PBEsol + non-self-consistent spin-orbit coupling on rescaled r2SCAN geometries run on rhenium (P6₃/mmc), free-standing (0001) nanofilm (thickness 1.12 nm), number of atomic layers: 5, T: 300 K, transport axis: [1-100] (remark: not checked against measurements) finished: ballistic Landauer conductance per unit width at μ − EF = -0.2 eV = 16.1 G₀/nm, ballistic Landauer conductance per unit width at μ − EF = -0.1 eV = 17.0 G₀/nm, ballistic Landauer conductance per unit width at μ − EF = +0.1 eV = 17.3 G₀/nm, ballistic Landauer conductance per unit width at μ − EF = +0.2 eV = 17.1 G₀/nm
DFT-r2SCAN run on amorphous ternary oxide containing indium and zinc in a mole ratio of 1 to 5, O atom (bonded to 4 Zn at 1.92 to 2.11 Å) (the higher in coupling of 2 such), quenched structure 6, no defects (remark: such values missed their lab check; a learned potential made the glass; the sign means little, as η is near 1) finished: ¹⁷O NMR quadrupolar coupling parameter C_Q = 2.39 MHz, EFG asymmetry parameter η = 0.95
harmonic transition-state theory on optB88-vdW//rev-vdW-DF2 run on dissociation of adsorbed CH₃CH₂I into adsorbed C₂H₅ and I on Cl-precovered Mo(110) (8.9 Cl atoms per nm²), lateral cell area: 1.12 nm² (remark: the same calculation in rev-vdW-DF2 missed its lab check on clean surfaces' barriers; the layer rearranges into a higher form than its reference, and a lower one may exist; the barrier may be too high, as the path starts above the reactants' lowest state; the saddle is mainly another motion than the bond's breaking) finished: log10 of the reverse reaction rate per site in s⁻¹ at unit coverages and 300 °C = 5.4
rev-vdW-DF2 run on the reaction AlH(Me-amd)* → Al(Me-amd)* + H* on Al/Cu-terminated θ-CuAl2(101), Me-amd: N,N'-dimethylacetamidinate (remark: this method missed its lab check) finished: Ea from the adsorbed reactant = 0.22 eV
HISS run on interstitial F in amorphous In-Zn-O with an In/Zn atomic ratio of 1/3, averaged across sites (remark: a learned potential made the glass; not checked against measurements; a lower hop is often missed; one hop doesn't show how mobile it is) finished: lowest barrier to a single site-to-site hop of F, q = -1 = 0.81 eV
HSE06 (partly with r2SCAN force constants) + T-matrix and Boltzmann transport run on ZB gallium arsenide, Ti interstitial, RTA at 300 K, q = +1, S = 3/2, n_def = 1×10²⁰ cm⁻³, without phonon–carrier scattering (remark: the same calculation in r2SCAN missed its lab check on dopants that give free carriers; the defect's scattering is probably a little low; leaves out scattering by the defect's spin or reorientation) finished: cut-off frequency below which phonon modes account for 50% of the lattice heat conduction = 1.5 THz, phonon MFP Λ at κ_cum/κL = 50% = 320 nm
DFT-r2SCAN run on an extra In atom in amorphous ZrB2, relaxed from the largest voids, mean over sites (remark: this method missed its lab check; a learned potential made the glass; some hops end in hardly any well; single hops understate the barrier to diffusion) finished: lowest single-hop migration barrier = 2.91 eV, saddle-point energy of the lowest-barrier hop relative to bulk In = 4.82 eV
r2SCAN on r2SCAN+rVV10 geometries run on bare (110) face of InP, O atom (in O3Ru; bonded to Ru, and to P and In of the surface) of reacted RuO4 (split into O3Ru (on In and P) and O (on In and P)), surface coverage 0.68 nm⁻² (remark: other products may be lower) finished: atoms-in-molecules (AIM) charge on O in the ground state = -1.38 e, O Bader charge (core-hole state, incl. hole charge) = -0.87 e, ΔN_Bader of the adsorbate (core-hole state minus ground state, overestimates charge transfer) = 0.42
HISS run on wurtzite GaN (P63mc), Li on Ga's site next to S on N's site, net spin 2 μB at charge +1 and 1 μB at charge 0 finished: offset ΔQ of the potential energy curve minima for charge states +1 and 0 = 1.95 amu^½ Å, largest shift in atomic position between the relaxed +1 and 0 charge states = 0.20 angstrom
r2SCAN+rVV10 run on a-SiOₓ (x = 1.5, Si₄₄O₆₆ model), one Ar atom, lowest-energy interstitial site of one cell, centre 3.36 Å from the nearest pristine host atom, shortest contact with the host Ar···O 3.38 Å, static configuration (remark: the glass is a bond-switching model) finished: highest harmonic vibrational wavenumber of the guest in the rigid glass = 60 cm-1, 2nd highest harmonic frequency of the guest (host atoms fixed) = 40 cm-1, 3rd highest harmonic frequency of the guest (host atoms fixed) = 30 cm-1
rev-vdW-DF2 run on reaction HfH(cyclo[CCHCHCHCH])Cp(NH)Cl* → HfHCp(NH)Cl* + cyclo[CCHCHCHCH]* on Hf/N-terminated HfN(100) (remark: the saddle has no imaginary mode on a rigid slab) finished: dTS(Hf-C), breaking bond = 4.38 angstrom, q_ads(TS), net Bader charge = -2.03 e, ZPE correction to the forward barrier = 0.01 eV
RPBE on rescaled r2SCAN geometries run on ruthenium dioxide (P4₂/mnm), S interstitial, 1 bar S₂ atmosphere, in the absence of compound formation (remark: not checked against measurements; run without spin, though r2SCAN would give the crystal moments) finished: base-10 logarithm of the solid solubility of sulfur at 100 °C in atoms per matrix atom = -49.4, base-10 logarithm of the solid solubility of sulfur at 400 °C in atoms per matrix atom = -29.9, base-10 logarithm of the solid solubility of sulfur at 800 °C in atoms per matrix atom = -20.8
DFT-HSE06 run on a Ga vacancy near the interface of pseudomorphic Al0.25Ga0.75N on GaN(0001), 6.2 Å into the GaN from interface 1, the Ga face, (0001), of GaN against Al0.25Ga0.75N, at a site bonded to 4 N (remark: one site in one model; a broken-symmetry spin state) finished: net spin magnetic moment in charge state +1 = 0.00 μB, shortest N···N separation across the vacancy, charge state +1 = 3.59 angstrom, highest Hirshfeld atomic spin density, on N, q = +1 = 0.76 μB
DD-PBE0 on HSE06 geometries run on w-aluminum nitride, pair made of a Ge-for-Al substitution and a Zn-for-Al substitution, +1 charge state, S = 1/2, symmetry close to C1 finished: integrated spin density summed over all Al sites = 0.00 electrons, integrated spin density summed over all Ge sites = 0.00 electrons, integrated spin density summed over all N sites = 0.95 electrons, integrated spin density summed over all Zn sites = 0.05 electrons
HSE06 on r2SCAN geometries run on amorphous indium gallium zinc oxide with an atomic ratio of In:Ga:Zn = 1:1:4, Zn atom (bonded to 4 O at 1.91 to 2.02 Å), quenched structure 6, no defects (remark: such values missed their lab check; a learned potential made the glass; the sign means little, as η is near 1) finished: ⁶⁷Zn quadrupole coupling constant (C_Q) = -20.4 MHz
r2SCAN+rVV10 run on α-cristobalite SiO2(101) with 4.9 single silanols per nm², band of the O-H stretch of weakly hydrogen-bonded OH bonded to Si (the lower in wavenumber of 2 such; one mode per cell) at the reacting site before the step O-H* + Hf(NEt2)4 → O-Hf(NEt2)3* + HNEt2, 1.6 nm² cell (remark: such values missed their lab check in r2SCAN+rVV10) finished: harmonic frequency ω = 3697 cm-1, ν̃_harm with H replaced by ²H = 2693 cm-1